DFT results

Within HSE06 hybrid DFT, vanadium at the Si position adjacent to interstitial F in 4H-SiC (4H polytype, charge +1, spin 1/2, on the quasi-cubic site of Si, about C1 symmetry, nucleus: C with 4 Si at 1.96 to 1.98 Å and 1 V at 2.14 Å, 2.14 Å from the atom with the most spin) is found to have a smallest-magnitude principal component of the carbon-13 HFC tensor of 2.16 MHz, an intermediate-magnitude principal value of the ¹³C hyperfine tensor of -6.51 MHz, an A(¹³C) principal value (largest in magnitude) of -12.2 MHz and a core polarisation term of the ¹³C isotropic HFCC of -3.04 MHz.